DFT results

| Crystal | Symmetry | Method | Formation energy per atom [eV atom⁻¹] |
|---|---|---|---|
| tetragonal PtTa$_4$Ti$_5$ | P4/mmm, tetragonal | MACE-MPA-0 (machine-learned potential) | -0.15 |